Computed values

diamond cubic Si (Fd$\bar{3}$m, no. 227), Ba on a lattice site, defect charge +1, 1 unpaired spin, with off-site relaxation of Ba / HSE06 (partly with r2SCAN force constants) + T-matrix (remark: not checked against measurements; leaves out scattering by the defect's spin or reorientation; from a small supercell, whose images affect the defect strongly; rough, as an atom is too loosely held to be harmonic) / lowest resonant phonon-scattering frequency (sharp or broad, from the scattering phase shifts): 0.54 THz
cubic InP (F$\bar{4}$3m, no. 216), F-on-P substitution, neutral charge state, relaxed off-site F, interstitial-vacancy-like configuration / HSE06 (partly with r2SCAN force constants) + T-matrix (remark: not checked against measurements; rough, as an atom is too loosely held to be harmonic) / lowest resonant phonon-scattering frequency (sharp or broad, from the scattering phase shifts): 1.4 THz
α-Al$_{2}$O$_{3}$, P-on-O substitution, charge state -1 / PBEsol (partly with r2SCAN force constants) + T-matrix (remark: not checked against measurements; the defect's scattering is probably a little low; a charged defect's resonance can depend on the cell's size) / lowest resonant phonon-scattering frequency (sharp or broad, from the scattering phase shifts): 4.7 THz
ZnInGaO4 (R3m), B on Ga's site, ordered model, charge +2, B relaxed off the site / HSE06 (partly with r2SCAN force constants) + T-matrix (remark: not checked against measurements; the defect's scattering is probably a little low; a charged defect's resonance can depend on the cell's size; the real, disordered material conducts heat much less well) / lowest resonant phonon-scattering frequency (sharp or broad, from the scattering phase shifts): 2.5 THz
cubic diamond (C), N interstitial, charge state -1 / PBEsol (partly with r2SCAN force constants) + T-matrix (remark: not checked against measurements; from a small supercell, whose images affect the defect strongly) / lowest resonant phonon-scattering frequency (sharp or broad, from the scattering phase shifts): 9.7 THz
wurtzite ZnO (P63mc), Ca on Zn's site, neutral / PBEsol (partly with r2SCAN force constants) + T-matrix (remark: not checked against measurements) / lowest resonant phonon-scattering frequency (sharp or broad, from the scattering phase shifts): 2.5 THz
α-Ga2O3 (R-3c), Mo on Ga's site, charge +3 / HSE06 (partly with r2SCAN force constants) + T-matrix (remark: not checked against measurements; the defect's scattering is probably a little low; a charged defect's resonance can depend on the cell's size; the change in the bonds probably reaches beyond the atoms calculated) / lowest resonant phonon-scattering frequency (sharp or broad, from the scattering phase shifts): 3.1 THz
zinc-blende InAs, Mg interstitial, charge state +2 / r2SCAN + T-matrix (remark: not checked against measurements; the defect's scattering is probably a little low; a charged defect's resonance can depend on the cell's size; the host's gap nearly or wholly closes in this functional) / lowest resonant phonon-scattering frequency (sharp or broad, from the scattering phase shifts): 2.3 THz
B3 AlP, Zn-on-Al substitution, charge state -1 / HSE06 (partly with r2SCAN force constants) + T-matrix (remark: not checked against measurements; the defect's scattering is probably a little low; a charged defect's resonance can depend on the cell's size) / lowest resonant phonon-scattering frequency (sharp or broad, from the scattering phase shifts): 3.0 THz
4H-SiC, Al-on-C substitution, 4H polytype, -1 charge state at the carbon h site / PBEsol (partly with r2SCAN force constants) + T-matrix (remark: not checked against measurements; the defect's scattering is probably a little low; a charged defect's resonance can depend on the cell's size; from a small supercell, whose images affect the defect strongly) / lowest resonant phonon-scattering frequency (sharp or broad, from the scattering phase shifts): 5.3 THz
Al1 Sb1 (F$\bar{4}$3m, no. 216), Si-on-Sb substitution, charge state -1 / PBEsol (partly with r2SCAN force constants) + T-matrix (remark: not checked against measurements; the defect's scattering is probably a little low; a charged defect's resonance can depend on the cell's size) / lowest resonant phonon-scattering frequency (sharp or broad, from the scattering phase shifts): 2.8 THz
α-GaN, Na-on-Ga substitution, defect charge +1, spin magnetic moment 3 μ$_{B}$ / r2SCAN + T-matrix (remark: not checked against measurements; the defect's scattering is probably a little low; a charged defect's resonance can depend on the cell's size; leaves out scattering by the defect's spin or reorientation; the change in the bonds probably reaches beyond the atoms calculated; sensitive to a small gap between the defect's levels) / lowest resonant phonon-scattering frequency (sharp or broad, from the scattering phase shifts): 3.7 THz
BN (F-43m), Sb on B's site, charge +2 / PBEsol (partly with r2SCAN force constants) + T-matrix (remark: not checked against measurements; the defect's scattering is probably a little low; a charged defect's resonance can depend on the cell's size; from a small supercell, whose images affect the defect strongly) / lowest resonant phonon-scattering frequency (sharp or broad, from the scattering phase shifts): 5.4 THz
wurtzite AlN, Se-on-N substitution, charge state -1 / r2SCAN + T-matrix (remark: not checked against measurements; the defect's scattering is probably a little low; a charged defect's resonance can depend on the cell's size) / lowest resonant phonon-scattering frequency (sharp or broad, from the scattering phase shifts): 4.3 THz
rutile SnO$_{2}$ (P4$_{2}$/mnm, no. 136), Nb-on-Sn substitution, charge state +1 / r2SCAN + T-matrix (remark: not checked against measurements; the defect's scattering is probably a little low; a charged defect's resonance can depend on the cell's size; the change in the bonds probably reaches beyond the atoms calculated) / lowest resonant phonon-scattering frequency (sharp or broad, from the scattering phase shifts): 2.6 THz
baddeleyite (ZrO$_{2}$), Sb-on-Zr substitution, charge state +1 / r2SCAN + T-matrix (remark: not checked against measurements; the defect's scattering is probably a little low; a charged defect's resonance can depend on the cell's size; the host's anharmonic force constants fit less well than usual) / lowest resonant phonon-scattering frequency (sharp or broad, from the scattering phase shifts): 2.3 THz
Mg1 O1 (Fm$\bar{3}$m, no. 225), Fe interstitial, defect charge +2, spin magnetic moment 4 μ$_{B}$ / HSE06 (partly with r2SCAN force constants) + T-matrix (remark: not checked against measurements; the defect's scattering is probably a little low; a charged defect's resonance can depend on the cell's size; leaves out scattering by the defect's spin or reorientation) / lowest resonant phonon-scattering frequency (sharp or broad, from the scattering phase shifts): 1.7 THz